| compound | space group | method | result |
|---|---|---|---|
| Li3CuGa4S8 | P-4 | r²SCAN | bulk modulus 57 GPa |
| rutile-type silica | - | r2SCAN+rVV10 | magnetization M 0.00 μB per atom |
| V₄Se₃S | P6̄m2 | r²SCAN | theoretical energy gap 1.14 eV |
| U₃ZrN₄ | Cmmm | r²SCAN | atomic volume 13.9 Å³/atom |
| KClF | I4/mmm | r²SCAN | E_form -2.02 eV/atom |
| In₄Se₃S₃ | I4₁md | r²SCAN | bulk modulus 50 GPa |
| Zr₅Hg₄C₄ | P3̄m1 | r²SCAN | atomic volume 17.2 Å³/atom |
| Na2CaAl2SiO4(PO4)2 | I41/acd | r²SCAN | atomic volume 10.0 Å³/atom |